Computed values

When a Mn-for-Y substitution (17-fold site) in tetragonal YSi3 (I4/mmm) (1 of 8 replaced) is calculated with r²SCAN, the substitution energy is 2.8 eV.
When a Bi-for-Ge substitution in rhombohedral Ca4Ag3Ge (R-3m) (1 of 4 replaced) is calculated with r²SCAN, the substitution energy is -0.5 eV.
When a (0001)-oriented trigonal RuIr2Si2 surface (P-3m1) (10.2 Å thick) is calculated with r2SCAN+SOC (remark: doubtful: it includes the strain energy of another functional's geometry), the surface energy is 2.2 J/m².
When PbSnSSe (Cm) is calculated with vdW-DF2 (remark: doubtful: the gap is so narrow that the bands may be inverted), the hole mass (harmonic mean over directions) is 0.141 m_e.